Simulation summary

rVV10 predicts that monoclinic Hf₃V₄N₇ [C2/m] has a density of states within about 0.4 eV of the Fermi energy of 0.334 states/eV per atom.
DFT (LDA) predicts that hexagonal Co₆TiSi₄ [P6̄m2] (P = 4 GPa) has a density of states within about 0.4 eV of the Fermi energy of 0.738 states/eV per atom.
DFT-PBEsol gives Sc5HfN5 [C2/m] (at 3 GPa) a density of states within about 0.4 eV of the Fermi energy of 0.275 states/eV per atom.
vdW-DF3-opt2 gives orthorhombic HfTi₃SiC₂ [Cmcm] a density of states within about 0.4 eV of the Fermi energy of 0.482 states/eV per atom.
OFR2 gives Pd6AlSb [Amm2] a density of states within about 0.4 eV of the Fermi energy of 0.465 states/eV per atom.
HSE12s gives orthorhombic Sr₃LiPd₃ [Cmcm] ([010]–[100] shear strain: +5.4%) a density of states within about 0.4 eV of the Fermi energy of 0.365 states/eV per atom, a strain energy Es of 4.920 meV per atom and a shear stress σs of 1.124 GPa.
DFT-PBEsol gives orthorhombic MgFeO₂ [Pmmm] a density of states within about 0.4 eV of the Fermi energy of 0.715 states/eV per atom and a largest atomic spin magnetic moment of 3.363 Bohr magnetons.
WC gives monoclinic Ru₆Al₄SiGe [C2/m] (+1% axial strain in the [100] direction) a density of states within about 0.4 eV of the Fermi energy of 0.573 states/eV per atom.
PBEsol+U predicts that Sc3Al [Pm-3m] has a density of states within about 0.4 eV of the Fermi energy of 1.268 states/eV per atom.
DFT-PBEsol gives cubic Ru₁₁Si₅ [Pm3̄m] a density of states within about 0.4 eV of the Fermi energy of 0.884 states/eV per atom, a spin polarization near the Fermi level of -10.46 % and a largest atomic spin magnetic moment of 0.685 Bohr magnetons.
DFT-PBEsol gives NbRh2 [P63/mmc] (on the lattice of NbCo2) a density of states within about 0.4 eV of the Fermi energy of 0.974 states/eV per atom.
DFT-r2SCAN predicts that trigonal Ni₄Cu₅In₃ [P3m1] has a density of states within about 0.4 eV of the Fermi energy of 0.484 states/eV per atom.
DFT-PBEsol predicts that orthorhombic HfCuPb [Pnma] (biaxially strained by +1% in the (100) plane) has a density of states within about 0.4 eV of the Fermi energy of 0.532 states/eV per atom, a strain energy Es of 1.814 meV per atom and a mean in-plane stress σ∥ (positive = tensile) of 1.539 GPa.
DFT-r2SCAN predicts that orthorhombic Ta₄CoNi [Cccm] has a density of states within about 0.4 eV of the Fermi energy of 0.845 states/eV per atom and a total energy with respect to the Cmme-ordered phase of -3.049 meV per atom.
DFT-r2SCAN gives HfTiPt2Cu2In2 [I-4] (on the lattice of HfTiNi2Cu2In2) a density of states within about 0.4 eV of the Fermi energy of 0.395 states/eV per atom.
DFT-PBEsol gives tetragonal CoRhNi₁₀ [I4/mmm] ([001]–[110] shear strain: +2.25%) a density of states within about 0.4 eV of the Fermi energy of 1.430 states/eV per atom, a spin polarization near the Fermi level of -56.90 %, a largest atomic spin magnetic moment of 1.752 Bohr magnetons, a strain energy Es of 2.631 meV per atom and a shear stress σs of 3.487 GPa.